hexagonal GaN, Mn_Ga center, charge 0, spin 2, about C3v symmetry, nucleus: Ga with 4 N at 1.94 to 1.97 Å, 3.17 Å from the atom with the most spin, mean of 3 alike / r2SCAN on HSE06 geometries (remark: the isotropic part lacks core polarization; in a test radical the isotropic part was over 25% off the all-electron value) / isotropic hyperfine parameter a(⁶⁹Ga): 22.1 MHz / dipolar hyperfine coupling T(⁶⁹Ga) (A∥ = A_iso + 2T): 1.25 MHz